{"formula": "Cl interstitial in amorphous In-Ga-O (In:Ga = 1:1)", "case": "electron chemical potential at the CBM, ½Cl2 as the reservoir", "xc": "HSE06 (relaxed in HSE06)", "remark": "a learned potential made the glass; not checked against measurements", "standard deviation over sites of the formation energy (charge -1) [eV]": 0.30}
{"formula": "MoN", "sg": "Pnma", "case": "bromine trapped by the molybdenum vacancy, Br in V_Mo (5 Mo, 6 N nearby), displaced host N, solution energy with vacancy formation, μ_Br from Br2(g), μ_Mo = elemental Mo", "xc": "r²SCAN", "remark": "not checked against measurements; the defect's cell may have distorted, which slightly raises its energy; the small cell strains the trapped impurity, raising its energy", "solution energy (without zero-point energy) [eV]": 6.46, "solution energy (with zero-point energy) [eV]": 6.50}
{"formula": "a shorted capacitor of wurtzite Al0.67Sc0.33N (0001) between Mo(110) electrodes", "case": "8 cation planes thick, ordered alloy with zigzag chains of the rarer cation, bcc Mo strained to fit the film, abrupt single-domain model, with 1/3 N added for each outermost cation at its top interface, polarized away from the top interface, at the interface that the polarization points toward", "xc": "r2SCAN+rVV10", "remark": "not checked against measurements; an electrode reconstructed", "areal density of contacts from the film's N to the electrode's Mo [per nm²]": 1.2, "shortest length of contacts from the film's N to the electrode's Mo [Å]": 2.62, "mean length of contacts from the film's N to the electrode's Mo [Å]": 2.62, "areal density of contacts from the film's Al to the electrode's Mo [per nm²]": 14.5, "shortest length of contacts from the film's Al to the electrode's Mo [Å]": 2.76, "mean length of contacts from the film's Al to the electrode's Mo [Å]": 2.90}
{"formula": "amorphous HfO2 surface at a coverage of 6.7 OH per nm²", "case": "F atom (in CHF2; bonded to C) of reacted CF2 (turned into CHF2 (with H from the slab, on Hf and O)), θ = 0.84 nm⁻²", "xc": "r2SCAN on r2SCAN+rVV10 geometries", "remark": "one small patch, and a learned potential made the glass; other products may be lower", "Bader charge of F (ground state) [e]": -0.68, "Bader charge of F (with the core hole, counting its charge) [e]": 0.06, "adsorbate's gain of Bader electrons with the core hole (which overstates the charge transfer)": 0.23}
{"formula": "wurtzite GaN", "case": "defect pair of a lithium interstitial and a manganese-for-gallium substitution (Li_i–Mn_Ga), charge +1, spin 2, about C1 symmetry, nucleus: Ga with 4 N at 1.89 to 2.01 Å and 1 Li at 2.33 Å, 3.4 Å from the atom with the most spin", "xc": "HSE", "remark": "the isotropic part lacks core polarization", "principal ⁶⁹Ga hyperfine value (smallest in size) [MHz]": 16.2, "principal ⁶⁹Ga hyperfine value (middle in size) [MHz]": 16.6, "principal ⁶⁹Ga hyperfine value (largest in size) [MHz]": 19.3}
{"formula": "SiC", "sg": "P63mc", "case": "oxygen on the carbon sublattice at the C core of a basal 90° Shockley partial, 4H polytype, Burgers vector 1/3⟨1-100⟩, line along ⟨11-20⟩, glide plane (0001), core structure: glide set, with the single-period reconstruction, one defect per 12.3 Å of line", "xc": "r²SCAN", "distance from O to its nearest atom (at the core, charge 0) [Å]": 1.73, "Löwdin charge of O (at the core, charge 0) [e]": -0.73, "distance of its best site from the core's centre (charge 0) [Å]": 1.4, "excess Voronoi volume of its best site in the clean core (charge 0) [%]": -6.0}
{"formula": "NbC", "sg": "Fm-3m", "case": "vacancy-assisted bismuth migration, replacing carbon, with a carbon-site vacancy as its partner", "xc": "r²SCAN", "remark": "not checked against measurements", "solute-vacancy binding energy (positive if they attract) [eV]": 0.02}
{"formula": "Pt(111)/monoclinic HfO2(010)/Pt(111) stack", "case": "Pt atom (bonded to 1 O at 2.00 Å and 9 Pt at 2.70 to 2.96 Å; bonded to the added O; in the electrode's outer plane) at interstitial O (1.9 Å into the monoclinic HfO2(010) from the electrode's outer plane) in a stack", "xc": "r2SCAN ΔSCF", "remark": "atoms' shifts narrowly missed their lab check; one small model of the interface", "core-level Pt 4f binding-energy shift (relative to the mean line inside the electrode without the defect) [eV]": 0.49}
{"formula": "H interstitial in amorphous In-Ga-O (In:Ga = 1:2)", "case": "avg. over sites", "xc": "HISS + transition-state theory with r2SCAN prefactors", "remark": "a learned potential made the glass; not checked against measurements; leaves out hops that are too fast for the theory, which lowers the mean", "log10 of the lowest-barrier hop's rate per second (charge +1, the proton moves to another O, at 250 °C)": 5.4, "log10 of the lowest-barrier hop's rate per second (charge +1, the proton moves to another O, at 400 °C)": 7.0}
{"formula": "amorphous gallium zinc oxide with an atomic Ga:Zn ratio of 1:1", "case": "Ga atom (with a share of the trapped electrons; neighbours O at 1.86, 1.90 and 1.94 Å; nearest metal Ga at 2.49 Å; 3.08 Å from the defect) at interstitial H (charge -1; as a hydroxyl; nearest metals Ga at 2.5 Å, Zn at 2.6 Å, Zn at 2.8 Å, Zn at 2.8 Å and Ga at 3.1 Å)", "xc": "r²SCAN", "remark": "a learned potential made the glass; metals trap two of the electrons; includes a lasting rearrangement of the glass", "gain of s electrons in the atom's sphere (relative to the same atom without the defect)": 0.09}
{"formula": "Mg in place of one Ru atom 2.3 Å below the Ru(10-11) surface", "xc": "rev-vdW-DF2", "remark": "this method missed its lab check on pure metals", "substitution energy (Mg taken from solid Mg, Ru returned to solid Ru) [eV]": 0.72, "segregation energy (from the like site 4.4 Å deep, negative if this site is favored) [eV]": 0.10}
{"formula": "TiSi2", "sg": "Cmcm", "case": "interstitial P, another low site, P takes a site of Si and pushes that atom out, P next to 3 Si and 4 Ti, host Si displaced off the lattice sites, 0.38 Å from the nearest ideal Si site", "xc": "r²SCAN", "Bader charge of P [e]": -1.48, "Bader volume of P [Å³]": 17.7}